First-principles data

Within HSE06 on r²SCAN+rVV10 geometries, polar orthorhombic (Pca21) ZrO2 (polar-phase (101) in-plane lattice, ε∥ = -1%, this phase in its lowest-energy epitaxial orientation) (remark: not checked against measurements) is found to have an energy referenced to the polar Pca21 film of 0.0 meV per formula unit.
A Si atom (bonded to 3 O at 1.65 to 1.70 Å and 2 W at 2.61 to 3.08 Å; 1.1 Å from the defect's centre; 2.4 Å into the amorphous SiO2 from the electrode's outer plane) at an O vacancy (1.7 Å into the amorphous SiO2 from the electrode's outer plane) in a stack of amorphous SiO2 film with W(110) top and bottom electrodes and 1.8 × 10¹⁴ cm⁻² of extra oxygen was studied in PBEsol ΔSCF on r²SCAN geometries (remark: atoms' shifts narrowly missed their lab check; one small model of the interface; the stack has a lower, rebuilt form; the oxide's binding energies are probably too high), where its Si 2p CEBE (zero at EF, scale calibrated to one measured line) equals 101.80 eV.
Within LDA on PBEsol geometries, randomly distributed substitutional Ge on Al sites in scandium trialuminide (Al3Sc) (#221) (8% of Al sites, equivalent to 5.8 per 100 total lattice sites) is found to have a Fermi-level DOS per atom of 0.37 states/(eV atom).
Within LAK on r²SCAN geometries, an O atom (bonded to 2 In and 2 Zn; 2.64 Å from the defect) at an O vacancy holding one H (charge +1; as H on metal; the missing O was bonded to 1 In, 1 Ga and 2 Zn; nearest metals Ga at 1.8 Å, Zn at 2.2 Å, In at 2.5 Å, Zn at 2.9 Å and Ga at 3.2 Å) in amorphous oxide with a metal composition of In:Ga:Zn = 1:1:2 (remark: such values missed their lab check; a learned potential made the glass) is found to have a ¹⁷O quadrupole coupling constant (C_Q) of -2.54 MHz.
An ordered monolayer of the phosphonic acid C6H2F5O3P (R-PO(OH)2 → RPO3H* + ½ H2, R = pentafluorophenyl) on adsorbate-free Pt(111) surface was studied in rev-vdW-DF2 (remark: this kind of calculation missed its lab check; at one density or more, includes a rearrangement of the surface), where its optimal packing density among 3, 3.75 and 4.28 (lowest energy per molecule) equals 3.75 molecules/nm².
Within r²SCAN+rVV10, a surface Ir atom (bonded to 9 Ir, and to N of the adsorbate; 0.1 Å above the adsorbate-free surface's top heavy atom) beside reacted SiH2(NHtBu)2 (split into C8H20N2Si (on Ir) and 2 × H (on Ir)) on bare Ir(111) slab (coverage 0.63 × 10¹⁴ cm⁻²) (remark: other products may be lower) is found to have a d_min(Ir–Ir) of 2.69 Å, a maximum bond distance r_max(Ir–Ir) of 2.79 Å and a surface–adsorbate Ir–N bond length of 2.22 Å.
Within r2SCAN, a single H substituting for one O in amorphous In–Sn oxide of composition In:Sn = 5:1 (remark: a learned potential made the glass; not checked against measurements; the RPA puts such levels lower in energy; some of its traps are shallow in r2SCAN, and may ionise in a larger cell; leaves out sites that trap nothing; at some sites another trap is over 1 eV lower) is found to have a standard deviation of the (+1/-1) charge transition level over sites of 0.34 eV and a SD of the (+1/-1) CTL over sites, with any downhill hop taken in both charge states of 0.43 eV.
Within r²SCAN on r²SCAN+rVV10 geometries, a surface Cu atom (bonded to 2 O; 0.7 Å below the adsorbate-free surface's top heavy atom) beside reacted GaMe3 (split into C2H6Ga (on O) and CH3O (with O from the slab, with no bond to the surface)) on bare Cu2O(111) (coverage 0.81 per nm²) (remark: another termination may be more stable; the surface is metastable, as it has a lower form; includes a rearrangement of the slab; other products may be lower) is found to have a Cu Bader charge (ground state) of 0.58 e and a Bader charge of Cu with the core hole (hole charge included) of 1.12 e.
Within ωB97X-D3(BJ), the vapor-phase reaction of CoCl2(TMEDA) with AlH(CH3)2 to form CoHCl(TMEDA) and Al(CH3)2Cl (tmeda: tetramethylethylenediamine) is found to have a molar reaction entropy ΔrS at T = 298 K and p = 1 bar of 10.9 J/(mol K) and a ZPE contribution to the enthalpy of reaction of -1.0 kJ mol⁻¹.
An O atom (bonded to 1 In, 1 Ga and 1 Zn; 3.91 Å from the defect) at interstitial H (charge -1; as a hydroxyl; nearest metals Ga at 2.3 Å, Zn at 2.6 Å, In at 2.7 Å, Ga at 2.8 Å and In at 2.8 Å) in amorphous oxide with a metal composition of In:Ga:Zn = 3:1:2 was studied in r2SCAN (remark: such values missed their lab check; a learned potential made the glass; it may ionize in a larger cell; metals trap two of the electrons, and in HSE06 such forms are almost never as stable as charge +1), where its ¹⁷O quadrupole coupling constant (C_Q) equals -3.46 MHz and its electric field gradient asymmetry parameter equals 0.88.
Within ωB97M-V//r²SCAN+rVV10, the ligand transfer F* + B(CH3)3 → CH3* + BF(CH3)2, which hands CH3 to a top Al atom (originally bonded to 5 F) on glassy AlF3 (A = 1.39 nm² per surface cell) (remark: r2SCAN+rVV10 missed its lab check on barriers; a higher saddle may lie on the way; one site of one small amorphous model) is found to have an activation energy from the adsorbed state of 1.00 eV, a relative energy of the transition state, with the separated reactants as zero of 0.38 eV, a reverse barrier height referenced to the adsorbed products of 0.51 eV and an overall activation energy with desorption included, taken as the largest climb from any state to a later one of 1.00 eV.
Within r2SCAN, hafnium substituting for niobium in ferroelectric lithium niobate (#161) is found to have a dNN(Hf–O) at q = +1 of 1.97 Å and an off-center distance of the Hf dopant, charge state +1 of 0.15 Å.
Within ωB97M-V//ωB97X-D3(BJ), gaseous V(NtBu)Br2 (name: dibromo(tert-butylimido)vanadium) (remark: not checked against measurements) is found to have an AIE of 8.60 eV.
Within HSE06, Ga at the Al site near the GaN(0001) interface with Al2O3 on top (1.1 Å into the amorphous Al2O3 from interface 2, the N face, (000-1), of GaN against Al2O3, at a site bonded to 1 N + 4 O, Fermi level at the VBM of GaN, against α-Ga and fcc Al) (remark: one site in one model; a hybrid's energy for a metal is a doubtful reference; not checked against measurements) is found to have an E_f (q = +1) of 2.66 eV and an E_f (q = 0) of 2.64 eV.
Within PW6B95-D3(BJ)//ωB97X-D3(BJ), the gas-phase reaction between RhCl3 and GeH3 yielding RhCl2 and GeH3Cl by abstraction (remark: the same calculation in ωB97M-V missed its lab check on activation energies; a ground state's spin is unsure) is found to have a transition-state enthalpy (298 K, doublet, step 1 of 2) relative to infinitely separated reactants of -225.5 kJ mol⁻¹.
a Si dangling bond (backed by three C) with N in place of the Si near the interface of nitrided SiO2 on the polar faces of 4H-SiC (0.7 Å deep on the 4H-SiC side of interface 1, nitrided SiO2/Si-face 4H-SiC(0001)) was studied in TASK (remark: one site in one model; the same calculation in HSE06 missed its lab check), where its ε(+1/0) − E_VBM, 4H-SiC equals 0.51 eV, its ε(0/-1) − E_VBM, 4H-SiC equals 2.55 eV and its ε(-1/-2) − E_VBM, 4H-SiC equals 2.95 eV.
wurtzite ZnO with Na on 8.33% of the cation sites and Sc on 8.33% of the cation sites (stress-free, one quasi-random Zn40Na4Sc4O48 cell, single domain) was studied in LDA (remark: not checked against measurements), where its e33 equals 1.44 C m⁻², its e31 equals -0.64 C m⁻², its e15 equals -0.46 C m⁻² and its substrate-clamped piezoelectric coefficient (e31,f) equals -1.54 C m⁻².
Barium substituting for aluminum in Al4Sb3As (#215) (chemically ordered alloy) was studied in G0W0@r²SCAN + r²SCAN+rVV10 relaxation energies (remark: not converged with the cell's size; spin-orbit coupling matters here, and is left out; not checked against measurements), where its transition level ε(+1/0) measured from the VBM equals 0.22 eV.
SiH3N(CH3)2(ads) → N(CH3)2(ads) + SiH3(ads) on NbSi2(10-12) (Si termination, I precoverage 5.2 nm⁻²) (lateral cell area: 1.53 nm²) was studied in harmonic transition-state theory on rev-vdW-DF2 (remark: this method missed its lab check on clean surfaces' barriers; an adsorbed state may be short-lived; the layer rearranges into a higher form than its reference, and a lower one may exist; may be too fast, as any rise to the separated fragments isn't counted; further bonds break past the saddle), where its base-10 logarithm of the forward reaction rate constant in s⁻¹ at 200 °C equals -2.3, its base-10 logarithm of the forward reaction rate constant in s⁻¹ at 300 °C equals 0.2 and its base-10 logarithm of the forward reaction rate constant in s⁻¹ at 400 °C equals 1.9.
Si-C bond rupture in the SiF3-CH2F model cluster by F⁻(aq), representing a pristine or plasma-processed low-k film (extra explicit waters: 3, etchant: 1 M, mechanism: associative) was studied in ωB97M-V/SMD//B3LYP-D4 (remark: this method missed its lab check; the change with temperature is unreliable), where its Gibbs free energy barrier at 80 °C (largest rise from the reactants or any preceding minimum) equals 120.9 kJ mol⁻¹ and its log10 of the reaction rate per bond in 1/s from the Eyring equation at 80 °C with 1 M etchant equals -5.0.
Within rev-vdW-DF2, the band of the torsion of OH bonded to Zr (one mode per cell) at the reacting site before the step Zr-O-H* + HfCl4 → Zr-O-HfCl3* + HCl (earlier: ZrCl4 binds at O-H and loses Cl as HCl, then H2O replaces the grafted group's Cl with OH, releasing HCl (three times)) on α-cristobalite SiO2(101) with 4.9 single silanols per nm² (1.6 nm² cell) (remark: such values missed their lab check in r2SCAN+rVV10; less sure, as it couples to atoms that were held) is found to have a harmonic vibrational wavenumber ν̃ of 410 cm-1.
The reaction Si-O + HBr → Si-Br + H-O of one molecule with one Si-O bond in amorphous SiO2 with one OH group per six Si atoms (Si36O75H6 model) (single typical site: bond length 1.59 Å, Si under attack with 4 O neighbors, departing O with 2 Si neighbors and a bond angle of 172°) was studied in rev-vdW-DF2 on r²SCAN+rVV10 geometries (remark: the same calculation in r2SCAN+rVV10 missed its lab check on reaction energies; the glass is a bond-switching model; the attacked bond doesn't fully break), where its product-state energy with the free molecule plus empty glass as the zero of energy (negative = more stable) equals 1.24 eV.
Within r2SCAN, vacancy-assisted rhenium migration in ScAl (#221) (substituting for Al, as a complex with a vacant Al site) is found to have a QB(Re, TS) from Bader charge analysis of -2.92 e, a Re magnetic moment at the saddle point of 0 μ_B, a relaxation volume at the saddle point of 0.4 Å^3, a shortest Re-Sc interatomic distance at the saddle point of 2.61 Å and a shortest Re-Al interatomic distance at the saddle point of 2.65 Å.
the reaction Zr(CH3O)(MeCp)2(CH3)(g) + 2 SiH2Cl2(g) → ZrSi2(s) + MeCpH(g) + cyclo[C(CH2)CHCHCHCH](g) + 1/2 C2H4(g) + HCHO(g) + H2(g) + 4 HCl(g) (MeCpH: 1-methylcyclopentadiene) was studied in rev-vdW-DF2 (remark: this method missed its lab check, putting depositions too far uphill), where its reaction energy without zero-point or thermal corrections equals 7.38 eV, its reaction free energy ΔG(T = 200 °C, pi = 1 bar for each gas) equals 3.38 eV, its reaction free energy ΔG(T = 300 °C, pi = 1 bar for each gas) equals 2.65 eV and its reaction free energy ΔG(T = 400 °C, pi = 1 bar for each gas) equals 1.91 eV.